Computed values

1. [Zn(C$_{2}$H$_{3}$O$_{2}$)(OH)(H$_{2}$O)$_{3}$]⁰(aq), trigonal bipyramidal, singlet, ligand bound by 1 carboxyl O; ligand, in any protonation state: acetate: B3LYP-D4/C-PCM with 12 explicit outer waters mean coordination bond length ⟨Zn–O(carboxyl)⟩ 2.019 Å, average Zn–OH bond length 1.983 Å, mean Zn–O(water) bond distance 2.134 Å, number of hydrogen bonds donated to outer-sphere water molecules 6, hydrogen-bond number N$_{HB}$ (donor: outer waters, acceptor: solute) 6